| compound | space group | theory | result |
|---|---|---|---|
| Zr3GeB | Cmcm | r²SCAN | Zr–B nearest-neighbor distance 2.37 Å; Zr–Ge nearest-neighbor distance 2.84 Å |
| AgAuO2 | P2_1/c | r²SCAN | electron DOS effective mass 1.7 m_0; 300 K effective density of conduction-band states NC 5.4e+19 cm⁻³; E_CB2 − E_CB1 0.67 eV; effective mass of a hole (m*h) 1.2 m_0; hole density-of-states effective mass 1.4 m_0; effective valence band density of states (300 K) 4e+19 cm⁻³ |